Calculations on the aqueous oxidation of the Si-P bond of SiH2(OH)-PH2 (a cluster model of phosphorus-doped silicon) by peracetic acid (stepwise oxidative pathway, 1 M etchant, 3 added explicit waters) with LC-ωPBE-D3(BJ)/SMD//B3LYP-D4 (remark: this method missed its lab check) yield a Gibbs free energy of TS4 (Si–O bond formation) relative to the separated reactants at 25 °C of -299.2 kJ/mol, a Gibbs energy of the fourth intermediate relative to the separated reactants (adduct after the oxidant has split, 25 °C) of -314.6 kJ/mol and a Gibbs free energy of the product complex relative to the separated reactants at 25 °C of -408.5 kJ/mol.
With LAK on r2SCAN geometries, we obtain for an O atom (bonded to 1 In, 1 Ga and 2 Zn; 2.85 Å from the defect) at an O vacancy (charge +2; the missing O was bonded to 3 Ga; nearest metals Ga at 1.7 Å, Ga at 2.1 Å, Ga at 2.7 Å, Ga at 2.7 Å and In at 3.3 Å) in amorphous InGaZnO4 (cooled at 3 K/ps) (remark: such values missed their lab check; a learned potential made the glass; includes a lasting rearrangement of the glass) a ¹⁷O quadrupole coupling constant (C_Q) of -2.50 MHz.
With rev-vdW-DF2, we obtain for the band of the bend of NH bonded to two Si (mixed with the antisymmetric Si-N stretch of NH bonded to two Si; the higher in wavenumber of 2 such; 9 modes per cell) on β-Si3N4(0001) with 6.0 NH2 and 6.0 NH per nm² (1.5 nm² cell) (remark: such values missed their lab check in r2SCAN+rVV10) an intensity-weighted mean harmonic frequency of 1188 cm-1.
Calculations on the gas-phase ion-pair formation e⁻ + TaEtCl3 → TaEtCl2⁺ (rearranged) + Cl⁻ + e⁻ with B2GP-PLYP-D3(BJ)//ωB97X-D3(BJ) (remark: not checked against measurements) yield a thermodynamic energy threshold E_thr at 0 K of 7.80 eV.
Calculations on a substrate-free HfO2 film 5 cation layers thick, cut parallel to the (011) plane of the non-polar Pbcn crystal (indices based on a 4.9 × 5.7 × 5.2 Å unit cell, bare surfaces) with LDA on r2SCAN+rVV10 geometries (remark: not checked against measurements) yield a bulk energy difference ΔE, parent phase minus monoclinic (P21/c) phase of 184.9 meV per cation.
Calculations on gaseous MoCp(CO)2(NO) (name: dicarbonyl(cyclopentadienyl)(nitrosyl)molybdenum) with binary-encounter-Bethe (BEB) theory on Hartree-Fock orbitals with an ωB97M-V threshold (remark: not checked against measurements; its ionization threshold is unsure; Hartree-Fock's electronic state may differ from DFT's) yield a total electron ionization cross section at 50 eV of 21.3 Å², a total electron ionization cross section at 70 eV of 23.1 Å², a total electron ionization cross section at 100 eV of 23.0 Å², a total electron ionization cross section at 200 eV of 18.9 Å², a total electron ionization cross section at 500 eV of 11.5 Å² and a total electron ionization cross section at 1000 eV of 7.04 Å².
Calculations on the reaction H2O2 + In(OH)2(SbH2)(H2O) → H2O + In(OH)2(OSbH2)(H2O) in aqueous solution (pure water as a continuum only, non-dissociated solutes at 1 mol/L) with DLPNO-CCSD(T)/CBS//B3LYP-D4 plus ωB97M-V/SMD solvation (remark: checked against only a few measurements) yield a ΔG_rxn at 25 °C of -299.5 kJ/mol.
With rev-vdW-DF2 on r2SCAN+rVV10 geometries, we obtain for the reaction Al-O + NH3 → Al-NH2 + H-O of one molecule with one Al-O bond in non-crystalline Zr2Al2O7 (local environment of one typical 1.96 Å bond: 5 O around the attacked Al, 1 Al and 2 Zr around the leaving O, whose remaining bonds make 102° and 139° with that bond) (remark: not checked against measurements; a learned potential made the glass; other bonds change too; the search is unsure in glasses with a metal) a reactant complex energy with respect to the isolated molecule and the empty glass of 1.32 eV.
With r2SCAN on r2SCAN+rVV10 geometries, we obtain for a Cl atom (bonded to Al) of intact adsorbed AlCl3 on bare cubic TaN(100), distorted (coverage 0.65 per nm²) (remark: the thin slab distorts; the surface is metastable, as it has a lower form) a Q_Bader of Cl (ground state) of -0.82 e, a net Bader charge of the core-ionized chlorine atom, core-hole charge included of -0.05 e and an increase in the adsorbate's Bader electron population with the core hole (an overestimate of the charge transfer) of 0.36.
Calculations on gaseous IrHCl⁺ (triplet, cation of: chlorohydridoiridium) with B2GP-PLYP-D3(BJ)//ωB97X-D3(BJ) (remark: the singlet is spin-contaminated, so the true gap is probably about twice this) yield an electronic energy of the singlet state with respect to the triplet state of 0.25 eV.
Calculations on He bound to a monovacancy in Rh in Fm-3m (He coordination: 12 Rh, includes vacancy creation, reference state: gaseous He) with r2SCAN+rVV10 on rescaled r2SCAN geometries (remark: not checked against measurements) yield a solution energy without ZPE correction of 3.50 eV and a solution energy E_sol with r²SCAN ZPE of 3.58 eV.
Calculations on the gas-phase reaction Si(OCH3)3(CH2CH2CH3) + Si(OH)(OSiH3)3 → Si(OCH3)2(CH2CH2CH3)(OSi(OSiH3)3) + CH3OH (second reactant: a molecular model of a lone silanol; surface modeled: silica) with ωB97M-V//ωB97X-D3(BJ) yield an Eckart tunnelling correction κ for the highest-energy TS at 100 °C of 1.7, an Eckart tunnelling correction κ for the highest-energy TS at 200 °C of 1.4, an Eckart tunnelling correction κ for the highest-energy TS at 300 °C of 1.2 and an Eckart tunnelling correction κ for the highest-energy TS at 400 °C of 1.2.